{"compound": "SrBi2O6", "space_group": "P-31m", "system": "magnesium substituting for bismuth, substitution level 1/6", "method": "r²SCAN+rVV10", "ΔE_sub [eV]": 1.35}
{"compound": "Pd4BiAs3", "space_group": "Imm2", "method": "TM", "remark": "doubtful: it includes the strain energy of another functional's geometry", "formation energy per atom [eV per atom]": -0.33}
{"compound": "V5Al4", "space_group": "I4/mmm", "method": "PBEsol", "electronic DOS in a window of about ±0.2 eV centered on the Fermi energy [states/eV per atom]": 0.580, "polycrystalline shear modulus in the Voigt-Reuss-Hill approximation [GPa]": 80.76, "Hill-averaged Young's modulus [GPa]": 205.3, "C11 [GPa]": 226.7, "C12 [GPa]": 101.9, "C13 [GPa]": 123.7}
{"compound": "YB2C", "space_group": "Pbam", "system": "(010) surface, 3.4 Å film", "method": "r²SCAN", "surface energy per unit area [J/m^2]": 2.50}
{"compound": "Zr4CoPt (1 0 0) surface", "space_group": "I422", "system": "9.7 Å thick film", "method": "PBEsol", "electronic DOS in a window of about ±0.2 eV centered on the Fermi energy [states/eV per atom]": 1.351}
{"compound": "Ca2MgTeS2", "space_group": "Immm", "method": "SevenNet-0 (machine-learned potential)", "formation energy per atom [eV per atom]": -1.64}
{"compound": "CoPd4Al5 (1 1 0) surface", "space_group": "P4/mmm", "system": "6.3 Å thick film", "method": "HISS", "remark": "doubtful: it includes the strain energy of another functional's geometry", "surface energy per unit area [J/m^2]": 1.53}
{"compound": "BaSrBi2Cu2S6", "space_group": "Amm2", "method": "optPBE-vdW", "strong-absorption onset (α = 10 μm⁻¹) [eV]": 2.137, "reflectance at 589 nm [%]": 34.06, "n(589 nm)": 3.745, "extinction coefficient k at 589 nm": 0.451, "n(193 nm)": 1.521, "extinction coefficient k at 193 nm": 1.934}
{"compound": "Ti4PdS8", "space_group": "C2/m", "system": "Cl substituting for S (site 1 of 3), 1 in 16", "method": "PBEsol", "ΔE_sub [eV]": -0.31}
{"compound": "Hf4CN3", "space_group": "C2/m", "method": "PBEsol", "electronic DOS in a window of about ±0.4 eV centered on the Fermi energy [states/eV per atom]": 0.263}
{"compound": "SrV2O6 (0 1 0) surface", "space_group": "C2/m", "system": "5.4 Å thick film", "method": "PBEsol", "ionisation energy [eV]": 6.65}
{"compound": "Mn2Zn5 (1 1 0) surface", "space_group": "C2/c", "system": "8.6 Å thick film", "method": "r²SCAN+rVV10", "remark": "not the ground state; doubtful: it includes the strain energy of another functional's geometry", "surface energy per unit area [J/m^2]": 1.53}
{"compound": "Hf2Ge (1 0 1) surface", "space_group": "I4/mcm", "system": "6.1 Å thick film", "method": "r²SCAN", "E_vac − E_F [eV]": 3.41}
{"compound": "Ru6ZnSi5", "space_group": "C2/m", "method": "r²SCAN", "electronic DOS in a window of about ±0.4 eV centered on the Fermi energy [states/eV per atom]": 0.282}
{"compound": "In6Al7 (10-11) surface", "space_group": "R-3m", "system": "9.5 Å thick film", "method": "PBEsol", "average nearest-neighbor distance [Å]": 2.885, "distance between the top and bottom atomic planes of the slab [Å]": 8.867, "shortest nearest-neighbor distance [Å]": 2.697}
{"compound": "Sc4FeCo3 (1 0 0) surface", "space_group": "I4/mmm", "system": "4.3 Å thick film", "method": "r²SCAN", "total magnetic moment per atom [μB/atom]": 0.35}
{"compound": "VSe2", "space_group": "R3m", "method": "r²SCAN-L", "remark": "doubtful: it includes the strain energy of another functional's geometry", "formation energy per atom [eV per atom]": -0.80}
{"compound": "LiI", "space_group": "Fm-3m", "system": "(110) surface, 10.5 Å film", "experiment": "LiI (Fm-3m): electron affinity 1.4 eV", "method": "HSE06", "EA [eV]": 1.87}
{"compound": "BaAlGe", "space_group": "P63/mmc", "system": "neutral germanium-on-aluminum antisite, calculated in a cell of 48 atoms", "method": "PBEsol", "electronic DOS in a window of about ±0.4 eV centered on the Fermi energy [states/eV per atom]": 0.489}
{"compound": "RuIr (10-10) surface", "space_group": "P-3m1", "system": "4.7 Å thick film", "method": "WC", "calculated bandgap energy [eV]": 0.00}
{"compound": "ZrNb2VN4 (1 0 0) surface", "space_group": "Imm2", "system": "4.5 Å thick film", "method": "PBEsol+DMFT", "highest long-lived on-site d-electron moment in the paramagnetic (PM) phase [Bohr magnetons]": 0.965, "maximum instantaneous local moment of a d shell [Bohr magnetons]": 1.908, "QP mass enhancement": 1.276}
{"compound": "Zr2W2C3", "space_group": "R-3m", "system": "Hf substituting for W, 1 in 8", "method": "HSE06", "ΔE_sub [eV]": -0.76}
{"compound": "AuCu2Zn (1 1 0) surface", "space_group": "Pmmm", "system": "17.4 Å thick film", "method": "PBEsol", "surface energy per unit area [J/m^2]": 1.24}
{"compound": "CaMgNi2In4 (0 1 0) surface", "space_group": "Amm2", "system": "6.3 Å thick film", "method": "HSE06", "remark": "doubtful: it includes the strain energy of another functional's geometry", "surface energy per unit area [J/m^2]": 1.01}